{"formula": "alpha-BeO", "case": "Mo interstitial", "xc": "r2SCAN meta-GGA", "remark": "the spin is unsure; a lower state may be missing", "no. of unpaired electrons for defect charge +3": 3, "no. of unpaired electrons for defect charge +2": 2, "no. of unpaired electrons for defect charge +1": 1, "no. of unpaired electrons for defect charge 0": 0.0, "no. of unpaired electrons for defect charge -4": 0.0, "local magnetic moment on the Mo atom in charge state +3, within its PAW sphere [Bohr magnetons]": 2.37}
{"formula": "amorphous InGaZnO4 of low density (4.75 g/cm³)", "case": "In atom (bonded to 5 O at 2.09 to 2.12 Å), defect-free, quenched sample 8", "xc": "r²SCAN with semicore states", "remark": "such values missed their lab check, which had only other elements; a learned potential made the glass", "nuclear quadrupole interaction constant C_Q(¹¹⁵In) [MHz]": 266}
{"formula": "InAs", "sg": "F-43m, #216", "case": "tensile loading in the [110] direction, uniaxial stress state", "xc": "RPBE", "tensile stress (true) at 15% extension [GPa]": 6.56, "tensile stress (true) at 17.5% extension [GPa]": 7.09, "tensile stress (true) at 20% extension [GPa]": 7.47, "tensile stress (true) at 22.5% extension [GPa]": 7.72, "tensile stress (true) at 25% extension [GPa]": 7.87, "tensile stress (true) at 27.5% extension [GPa]": 7.87}
{"formula": "a-HfO2 (6.7 OH/nm²)", "case": "surface Hf atom (bonded to 5 O, and to F of the adsorbate; 1.3 Å below the adsorbate-free surface's top heavy atom) beside reacted F2 (split into 2 × F (on Hf)), surface concentration Γ = 0.84 nm⁻²", "xc": "HSE06 ΔSCF on r²SCAN+rVV10 geometries", "remark": "its lab check passed, but had no case like this; one small patch, and a learned potential made the glass; its calibration, in a metal, may not carry over; other products may be lower; less sure for a transition metal in a compound", "binding energy E_b of the hafnium 4f7/2 level with respect to the vacuum level of the surface without adsorbates (calibrated to one measured line) [eV]": 21.41}
{"formula": "α-As2Se3", "case": "substitutional Sn impurity at the Se site, occupying 4e with 2 As neighbours at an average 2.41 Å", "xc": "DD-RSH-CAM", "minimum Sn–As interatomic distance in charge state -2 [Å]": 2.77, "Sn off-site displacement, q = -2 [Å]": 0.55}
{"formula": "single W adatom on Ru(0001) with 0.25 ML Al substituted into the top layer", "xc": "transition-state theory on RPBE with PBEsol's prefactor", "remark": "not checked against measurements; the added element's arrangement is assumed", "site-to-site jump frequency per path along the easiest direction at 25 °C [s⁻¹]": 1e-12, "site-to-site jump frequency per path along the easiest direction at 100 °C [s⁻¹]": 8.5e-08, "site-to-site jump frequency per path along the easiest direction at 250 °C [s⁻¹]": 0.034, "site-to-site jump frequency per path along the easiest direction at 400 °C [s⁻¹]": 44}
{"formula": "amorphous SiO2 with a surface OH density of 4.1 nm⁻²", "case": "band of the bend of CH bonded to two C and Hf (mixed with the C-C stretch of CH bonded to two C and Hf; the 2nd highest in wavenumber of 5 such; 2 modes per cell) at the reacting site before the step O-H* + O-Hf(C5H5)(NMe2)2* → (O)2Hf(C5H5)(NMe2)* + HNMe2 (earlier: HfCp(NMe2)3 binds at O-H and loses NMe2 as HNMe2), 1.5 nm² surface cell", "xc": "r²SCAN+rVV10", "remark": "not checked against measurements; one small patch, and a learned potential made the glass", "out-of-plane IR intensity per cell [km/mol]": 1.5}
{"formula": "gas-phase oxidative-addition pathway from RhCl(PF3) + H2 to RhH2Cl(PF3)", "xc": "collision theory for hard spheres 5 Å across", "remark": "not checked against measurements; no saddle was found, and the real rate may be far lower; one step's saddle wasn't found in DFT; needs a change of spin, so may be far slower; may be far slower at low pressure", "upper limit of log10 of the reaction rate constant in cm³ per molecule per second (S = 0 pathway, 100 °C, P → ∞)": -8.8, "upper limit of log10 of the reaction rate constant in cm³ per molecule per second (S = 0 pathway, 200 °C, P → ∞)": -8.8, "upper limit of log10 of the reaction rate constant in cm³ per molecule per second (S = 0 pathway, 300 °C, P → ∞)": -8.7, "upper limit of log10 of the reaction rate constant in cm³ per molecule per second (S = 0 pathway, 400 °C, P → ∞)": -8.7}
{"formula": "a free-standing (011) film of 8 cation layers cut from polar orthorhombic (Pca21) Hf0.5Zr0.5O2", "case": "polar axis c, Hf and Zr in alternate planes, with 3 HCl taken up on each face per 37 Å² cell", "xc": "r²SCAN+rVV10", "remark": "not checked against measurements; it may have no barrier to the lower form; only metastable", "cation interlayer relaxation Δd_7,8 vs. bulk (counted from the P+ surface) [%]": 5.5}
{"formula": "hydroxylated α-Al2O3(0001), with 15.3 bridging OH per nm²", "case": "surface O atom (bonded to 2 Al, and to F of the adsorbate; accepting an H bond from O; 0.1 Å below the adsorbate-free surface's top heavy atom) beside reacted F2 (split into F (on O) and HF (with H from the slab, with no bond to the surface)), coverage 0.73 per nm²", "xc": "r²SCAN+rVV10", "remark": "other products may be lower", "length of the shortest oxygen–aluminum bond [Å]": 1.87, "longest O-Al bond distance [Å]": 2.00, "interatomic distance of the O-F bond (substrate to adsorbate) [Å]": 1.45, "H-bond distance as acceptor, measured to the H on the donor O [Å]": 2.03}
{"formula": "C", "sg": "Fd-3m, #227", "case": "pulled along [100] under a steady isostatic pressure of 4 GPa, otherwise free to deform, stress and strain zeroed after pressurization", "xc": "r2SCAN meta-GGA", "length of the most stretched C–C bond at 12.5% tensile strain [Å]": 1.598, "length of the most stretched C–C bond at 15% tensile strain [Å]": 1.613, "length of the most stretched C–C bond at 17.5% tensile strain [Å]": 1.628, "length of the most stretched C–C bond at 20% tensile strain [Å]": 1.645, "length of the most stretched C–C bond at 22.5% tensile strain [Å]": 1.662, "length of the most stretched C–C bond at 25% tensile strain [Å]": 1.679}
{"formula": "Si-I", "case": "substitutional Mg dopant", "xc": "r2SCAN meta-GGA", "no. of unpaired electrons for defect charge 0": 0.0, "no. of unpaired electrons for defect charge -1": 1, "no. of unpaired electrons for defect charge -2": 0.0}
{"formula": "bare TiN(100) against amorphous Al2O3 terminated by 7.2 OH per nm²", "case": "initial uptake of tetrakis(dimethylamido)molybdenum after the inhibitor bis(dimethylamino)dimethylsilane (100 Pa; a layer with a one-molecule gap in each cell wherever it stays), precursor gas at 10 Pa", "xc": "transition-state theory on r²SCAN+rVV10 (no better than guessing on published processes)", "remark": "this method missed its lab check on sticking probabilities; first steps on ideal surfaces, not a film's selectivity; one patch of a glass that a learned potential made; the slab has a lower form; this approach missed its lab check on selectivity; uptake on TiN(100) may be too high", "log₁₀ of the uptake selectivity ratio, TiN(100) over Al2O3, at 150 °C": 0.3}
{"formula": "aqueous cleavage of the Si-N bond of Si(OPO(OH)2)(OH)2-NHSiH3 (a cluster model of nitride in phosphoric acid) by HF", "case": "plus 3 explicit H2O, etchant conc. 1 M, proceeding associatively", "xc": "LC-ωPBE-D3(BJ)/SMD//B3LYP-D4", "remark": "this method missed its lab check", "Gibbs energy change ΔG for forming the prereaction complex from the separated reactants at 25 °C [kJ/mol]": -13.8, "free energy of the Si–F bond-forming transition state TS1 relative to the isolated reactants at 25 °C [kJ/mol]": 14.0, "G(adduct intermediate) − G(separated reactants) at 25 °C [kJ/mol]": -38.5, "G(TS2) − G(separated reactants) for the Si–N bond-breaking step at 25 °C [kJ/mol]": -19.1, "relative Gibbs energy of the post-reaction complex (25 °C, separated reactants as zero) [kJ/mol]": -71.3}
{"formula": "antimony substituted for one aluminum atom 5.5 Å beneath the aluminum-terminated (110) surface of gamma TiAl", "case": "4-atom cell indexing", "xc": "rev-vdW-DF2", "remark": "this method missed its lab check on pure metals", "E_form(Sb_Al) with respect to SbH3(g) − 3/2 H2(g) and solid Al [eV]": -1.20}
{"formula": "amorphous In-Ga-Zn-O (In:Ga:Zn = 3:2:1)", "case": "O atom (bonded to 3 In; 3.15 Å from the defect) at an O vacancy holding one H (charge +1; as H on metal; the missing O was bonded to 2 In, 1 Ga and 1 Zn; nearest metals Ga at 1.9 Å, Zn at 2.5 Å, In at 2.7 Å, In at 3.1 Å and In at 3.6 Å)", "xc": "r2SCAN meta-GGA", "remark": "such values missed their lab check; a learned potential made the glass", "C_Q(¹⁷O) [MHz]": 5.50, "quadrupolar asymmetry parameter η_Q": 0.12}